scalar-relativistic PBE0 predicts that a single gas-phase pair of neutral Sn and Hg atoms (lowest state found, E(AB) − E(A) − E(B)) (remark: not checked against measurements) has an interatomic potential at 0.9 Å of 526.3 eV, an interatomic potential at 1 Å of 336.1 eV, an interatomic potential at 1.1 Å of 219.2 eV, an interatomic potential at 1.2 Å of 143.7 eV, an interatomic potential at 1.3 Å of 93.50 eV and an interatomic potential at 1.4 Å of 60.68 eV.

scalar-relativistic MP2 predicts that an isolated pair of neutral B and Ca atoms (lowest electronic state found, relative to the separate atoms) (remark: not checked against measurements) has an interatomic potential at 1.4 Å of 6.415 eV, an interatomic potential at 1.5 Å of 4.758 eV, an interatomic potential at 1.6 Å of 3.517 eV, an interatomic potential at 1.8 Å of 1.469 eV, an interatomic potential at 2 Å of 0.200 eV and an interatomic potential at 2.2 Å of -0.285 eV.

scalar-relativistic r2SCAN gives a single gas-phase pair of neutral Fe and Xe atoms (lowest state found, E(AB) − E(A) − E(B)) (remark: not checked against measurements) an interatomic potential at 1.3 Å of 46.34 eV, an interatomic potential at 1.4 Å of 30.79 eV, an interatomic potential at 1.5 Å of 20.59 eV, an interatomic potential at 1.6 Å of 13.85 eV, an interatomic potential at 1.8 Å of 6.461 eV and an interatomic potential at 2 Å of 2.995 eV.

scalar-relativistic LDA predicts that a single gas-phase pair of neutral Li and Hg atoms (lowest state found, E(AB) − E(A) − E(B)) (remark: not checked against measurements) has an interatomic potential at 1.5 Å of 5.526 eV, an interatomic potential at 1.6 Å of 3.829 eV, an interatomic potential at 1.8 Å of 1.768 eV, an interatomic potential at 2 Å of 0.629 eV, an interatomic potential at 2.2 Å of 0.057 eV and an interatomic potential at 2.4 Å of -0.209 eV.

scalar-relativistic ωB97M-V gives an isolated pair of neutral In and Cs atoms (lowest electronic state found, relative to the separate atoms) (remark: not checked against measurements) an interatomic potential at 2.4 Å of 1.980 eV, an interatomic potential at 2.6 Å of 0.734 eV, an interatomic potential at 2.8 Å of 0.068 eV and an interatomic potential at 3 Å of -0.258 eV.

scalar-relativistic LDA gives an isolated pair of neutral H and W atoms (lowest electronic state found, relative to the separate atoms) (remark: not checked against measurements) an interatomic potential at 0.3 Å of 497.9 eV, an interatomic potential at 0.35 Å of 341.6 eV and an interatomic potential at 0.4 Å of 242.5 eV.

scalar-relativistic LDA predicts that a single gas-phase pair of neutral Lu and Os atoms (lowest state found, E(AB) − E(A) − E(B)) (remark: not checked against measurements; lacks spin-orbit coupling, which matters here) has an interatomic potential at 1.1 Å of 150.5 eV, an interatomic potential at 1.2 Å of 88.48 eV, an interatomic potential at 1.3 Å of 50.87 eV, an interatomic potential at 1.4 Å of 27.83 eV, an interatomic potential at 1.5 Å of 13.79 eV and an interatomic potential at 1.6 Å of 5.387 eV.

scalar-relativistic ωB97M-V gives an isolated pair of neutral Be and Ag atoms (lowest electronic state found, relative to the separate atoms) (remark: not checked against measurements) an interatomic potential at 1.5 Å of 2.929 eV, an interatomic potential at 1.6 Å of 1.499 eV, an interatomic potential at 1.8 Å of -0.103 eV and an interatomic potential at 2 Å of -0.758 eV.

scalar-relativistic PBE0 gives a single gas-phase pair of neutral Zn atoms (lowest state found, E(AB) − E(A) − E(B)) (remark: not checked against measurements) an interatomic potential at 0.25 Å of 9301.4 eV, an interatomic potential at 0.3 Å of 6074.9 eV, an interatomic potential at 0.35 Å of 4105.6 eV, an interatomic potential at 0.4 Å of 2762.1 eV, an interatomic potential at 0.45 Å of 1919.7 eV and an interatomic potential at 0.5 Å of 1381.0 eV.

scalar-relativistic ωB97M-V gives a single gas-phase pair of neutral Li and In atoms (lowest state found, E(AB) − E(A) − E(B)) (remark: not checked against measurements) an interatomic potential at 1.4 Å of 7.315 eV, an interatomic potential at 1.5 Å of 5.128 eV, an interatomic potential at 1.6 Å of 3.566 eV, an interatomic potential at 1.8 Å of 1.631 eV, an interatomic potential at 2 Å of 0.592 eV and an interatomic potential at 2.2 Å of -0.148 eV.

scalar-relativistic Hartree-Fock gives a single gas-phase pair of neutral F and Bi atoms (lowest state found, E(AB) − E(A) − E(B)) (remark: not checked against measurements) an interatomic potential at 0.6 Å of 663.0 eV, an interatomic potential at 0.7 Å of 389.7 eV and an interatomic potential at 0.8 Å of 239.6 eV.

scalar-relativistic CCSD(T) gives a single gas-phase pair of neutral Ti and Ni atoms (lowest state found, E(AB) − E(A) − E(B)) (remark: not checked against measurements) an interatomic potential at 0.2 Å of 11333.1 eV, an interatomic potential at 0.25 Å of 6890.6 eV, an interatomic potential at 0.3 Å of 4416.1 eV, an interatomic potential at 0.4 Å of 2113.1 eV, an interatomic potential at 0.45 Å of 1538.2 eV and an interatomic potential at 0.5 Å of 1086.8 eV.

scalar-relativistic Hartree-Fock predicts that a single gas-phase pair of neutral He and Hf atoms (lowest state found, E(AB) − E(A) − E(B)) (remark: not checked against measurements; lacks spin-orbit coupling, which matters here) has an interatomic potential at 2 Å of 0.831 eV, an interatomic potential at 2.2 Å of 0.643 eV, an interatomic potential at 2.4 Å of 0.482 eV, an interatomic potential at 2.6 Å of 0.349 eV, an interatomic potential at 2.8 Å of 0.245 eV and an interatomic potential at 3 Å of 0.169 eV.

scalar-relativistic Hartree-Fock predicts that a single gas-phase pair of neutral He and Ta atoms (lowest state found, E(AB) − E(A) − E(B)) (remark: not checked against measurements; lacks spin-orbit coupling, which matters here) has an interatomic potential at 0.6 Å of 141.8 eV, an interatomic potential at 0.7 Å of 85.38 eV, an interatomic potential at 0.8 Å of 53.77 eV, an interatomic potential at 0.9 Å of 34.68 eV, an interatomic potential at 1 Å of 22.52 eV and an interatomic potential at 1.1 Å of 14.58 eV.

scalar-relativistic ωB97M-V gives a single gas-phase pair of neutral Cr and Fe atoms (lowest state found, E(AB) − E(A) − E(B)) (remark: not checked against measurements) an interatomic potential at 0.2 Å of 11440.8 eV, an interatomic potential at 0.25 Å of 6944.6 eV, an interatomic potential at 0.3 Å of 4443.8 eV, an interatomic potential at 0.35 Å of 2998.7 eV, an interatomic potential at 0.4 Å of 2119.8 eV and an interatomic potential at 0.45 Å of 1536.4 eV.

scalar-relativistic LDA gives a single gas-phase pair of neutral Co and Zr atoms (lowest state found, E(AB) − E(A) − E(B)) (remark: not checked against measurements) an interatomic potential at 0.25 Å of 10928.9 eV, an interatomic potential at 0.3 Å of 7120.2 eV, an interatomic potential at 0.35 Å of 4735.7 eV, an interatomic potential at 0.4 Å of 3295.5 eV, an interatomic potential at 0.45 Å of 2355.9 eV and an interatomic potential at 0.5 Å of 1714.9 eV.